DFT results

Calculations on Ga8Ir3Dy3 (Immm) with DFT (r2SCAN) (remark: 4f moments left out) yield a net magnetic moment μ of 0.00 μ_B/atom.

With r2SCANh, we obtain for Cu2MgSiSe3S (Cm) a calculated min. direct gap of 2.18 eV, a calculated band gap with SOC of 2.15 eV, a density of 4.43 g cm⁻³ and an energy relative to competing phases of 5 meV/atom.

Calculations on a Cd self-interstitial (Cd_i) in CdCu2GeSeS3 (Cm) with the study of a defect (r2SCAN, against HSE06's band edges) yield an E_form (mid-gap Fermi level, growth conditions favoring the defect) of 3.01 eV and a midgap interstitial formation energy E_form relative to the elemental phase of 1.96 eV.

Calculations on AlYSe3 (P2_1/c) with r2SCAN+rVV10 yield a volume per atom of 26.6 Å³ per atom.